Calculated properties

crystal  space group  system  functional  remark  result  measured
TiMoN2  P-3m1, #164  (10-10) slab, 7.4 Å slab  LDA  -  work function Φ 4.55 eV  -
tin(II) oxide  Pmn21, #31  two-dimensional (2D) nanosheet, 3 monolayers  LDA  -  m_h* (harmonic average over directions) 2.038 m_0  -
hexagonal lanthanum sesquioxide  P-3m1, #164  (0001) slab, 12.1 Å slab  HSE06@PBE  -  computed band gap 5.61 eV  bulk La2O3 (P-3m1): band gap 6.0 eV (approximate)
V2CP MAX phase  P63/mmc, #194  point defect Cr_V, Cr doping level: 25%  PBE  -  density of states within about 0.4 eV of the Fermi energy 0.654 states/eV per atom  -
Na2TiO3  C2/c, #15  -  PW91  doubtful: it includes the strain energy of another functional's geometry  heat of formation -2.49 eV/atom  Na2TiO3 (phase not stated): formation enthalpy -1591.2 kJ/mol (298 K)
Ge3C2  Cm, #8  -  LDA  -  volume per atom 13.4 Å³/atom  -
PdSi  P4/nmm  (110) surface, 9.6 Å film  LDA  -  work function Φ 5.11 eV  -
indium metal  I4/mmm, #139  -  PBE  -  unit cell dimension a 3.933 angstrom; c-axis lattice parameter 3.577 angstrom; ρ_calc 6.892 g/cm^3; avg. NN distance r_NN 3.306 angstrom; mean bond length at the In site for 10-fold coordination 3.361 angstrom  a = 3.253, c = 4.946 Å (tetragonal), density 7.31 g/cm³ (face-centred tetragonal, 293 K)